Simulation summary

We ran r2SCAN+U+rVV10 on cubic MnCs2GeCl6 [Fm-3m] and found that its largest local spin moment inside an integration sphere is 4.46 μ_B.

When tetragonal Ir4La2Ge3Sb [P-4m2] is calculated with r2SCAN meta-GGA, the E_form is -0.8 eV atom⁻¹.

We ran r2SCAN+U on monoclinic CrO5P [Cc] and found that its E_form is -2.1 eV atom⁻¹.

When triclinic Pb3P4O13 [P-1] is calculated with r2SCAN shifted to the HSE06 gap, the photon energy at which the direct absorption coefficient reaches 1 μm⁻¹ is 5.66 eV, the computed absorption threshold measured from the band-gap energy is 0.20 eV, the photon energy at which the direct absorption coefficient reaches 10 μm⁻¹ is 6.06 eV, the direct absorption coefficient at 589 nm is 0.00 per μm and the photovoltaic efficiency limit of a 0.5 μm film from direct optical transitions is 0.0 %.

We ran r2SCAN+U+rVV10 on Tl2CuMnBr5 [Cmc21] and found that its E_form is -0.9 eV atom⁻¹.

When orthorhombic AgSr2O3 [Immm] is calculated with r2SCAN meta-GGA, the 4d-projected electron count per Ag site in the occupied bands is 9.4, the occupied Ag 4d band centre relative to EF is -4.96 eV, the 2p-projected electron count per O site in the occupied bands is 5.2 and the occupied O 2p band centre relative to EF is -3.07 eV.

When BaMgRhZn2 [P4/mmm] is calculated with r2SCAN meta-GGA, the imaginary dielectric function ε2 (interband only) at 0.5 eV is 11, the imaginary dielectric function ε2 (interband only) at 0.75 eV is 8.4, the imaginary dielectric function ε2 (interband only) at 1 eV is 5.7, the imaginary dielectric function ε2 (interband only) at 1.25 eV is 4.2, the imaginary dielectric function ε2 (interband only) at 1.5 eV is 5.1 and the imaginary dielectric function ε2 (interband only) at 2 eV is 11.

When monoclinic GaFeBi2O6 [Cm] is calculated with GW (G0W0 from r2SCAN), the computed band gap Eg is 3.2 eV.

When BSe2 [P21/c] is calculated with r2SCAN+rVV10, the ratio of bulk modulus to shear modulus is 1.66, the speed of longitudinal sound waves is 2.76 km s⁻¹, the shear wave velocity is 1.60 km s⁻¹, the average speed of sound is 1.77 km s⁻¹, the Debye temperature θD is 183 K and the lower limit of lattice thermal conductivity is 0.40 W/mK.

When Zn5In2S8 [I-4m2] is calculated with r2SCAN meta-GGA, the band gap pressure coefficient is 64.8 meV/GPa, the computed change in band gap per unit volumetric strain is -3.86 eV, the computed direct-gap volume deformation potential aV is -3.86 eV and the bulk modulus is 59.5 GPa.

When Y3ONTe2 [Pnma] is calculated with r2SCAN meta-GGA, the hole effective mass along [010] is 0.16 mₑ, the a-axis hole effective mass is 5.4 mₑ and the hole mass parallel to the c-axis is 6.7 mₑ.

We ran r2SCAN meta-GGA on monoclinic Sn2Li3 [P2_1/m] and found that its DOS at EF with SOC is 0.17 per eV per atom.

We ran r2SCAN meta-GGA on orthorhombic InPd2Ba2 [Cmmm] (remark: metallic, and in good metals electrons carry most of the heat) and found that its ratio of bulk modulus to shear modulus is 2.25, its speed of longitudinal sound waves is 3.15 km s⁻¹, its shear wave velocity is 1.67 km s⁻¹, its average speed of sound is 1.86 km s⁻¹, its Debye temperature θD is 179 K and its lower limit of lattice thermal conductivity is 0.38 W/mK.

When hexagonal Sn2AuLa6 [P-62m] is calculated with r2SCAN meta-GGA, the d ln μ/d ln V of the magnetic moment μ is 1.04 and the bulk modulus is 46.3 GPa.

We ran r2SCAN meta-GGA on tetragonal silver bismuth tungstate (AgBiW2O8) [I-4] and found that its electron effective mass m* is 1.30 mₑ.

When rhombohedral PuCe3Rb3S8 [R-3m] is calculated with r2SCAN+rVV10, the μ_0M_s is 0.18 T and the spin polarization P at the Fermi energy is 100 %.